CsCl-type RhIn in Pm-3m, +1.6% biaxial strain in the (110) plane / r2SCAN (remark: without LO-TO splitting) / highest optical phonon frequency at Γ 183 cm⁻¹
Ti$_6$Ta$_3$ZrHf$_2$ in Cmmm, No. 65 / r2SCAN (remark: without LO-TO splitting) / highest optical phonon frequency at Γ 280 cm⁻¹
tetragonal tungsten trioxide in P4/ncc, No. 130, uniaxially strained by +3% along [110], zero transverse strain / PET-OMAD-S (machine-learned potential) (remark: without LO-TO splitting) / highest optical phonon frequency at Γ 1039 cm⁻¹
Cd$_4$SnSe$_5$ in I$\bar{4}$, No. 82 / HSE06 (remark: without LO-TO splitting) / highest optical phonon frequency at Γ 178 cm⁻¹
RhTa in P4/mmm, No. 123 / MACE-MPA-0 (machine-learned potential) (remark: without LO-TO splitting) / highest optical phonon frequency at Γ 173 cm⁻¹
wurtzite beryllium oxide, +2% biaxial strain in (10$\bar{1}$0), no Poisson relaxation / r2SCAN (remark: without LO-TO splitting) / highest optical phonon frequency at Γ 871 cm⁻¹; vs lab value: unstrained BeO (bromellite, P63mc): highest zone-centre phonon 1097 cm⁻¹ (Raman)
Sr2Mg2PdPtSi4 in C222, +1.5% biaxial strain in the (100) plane / PBEsol (remark: without LO-TO splitting) / highest optical phonon frequency at Γ 382 cm⁻¹
I8BrCl3 in P1, -2.25% biaxial strain in the (100) plane / r2SCAN+D3(BJ) (remark: without LO-TO splitting) / highest optical phonon frequency at Γ 313 cm⁻¹
ZnRu$_2$Y$_2$ in Immm, No. 71, shear strain of +1.2% between the [010] and [100] directions / HSE06 (remark: without LO-TO splitting) / highest optical phonon frequency at Γ 209 cm⁻¹
Nb$_3$HfC$_2$N$_2$ in P3m1, No. 156 / MACE-MPA-0 (machine-learned potential) (remark: without LO-TO splitting) / highest optical phonon frequency at Γ 452 cm⁻¹
Cs2TiBr4Cl2 in I4/mmm / r2SCAN (remark: without LO-TO splitting) / highest optical phonon frequency at Γ 332 cm⁻¹
Zn2BC2 in I4/mmm / PBEsol (remark: without LO-TO splitting) / highest optical phonon frequency at Γ 1509 cm⁻¹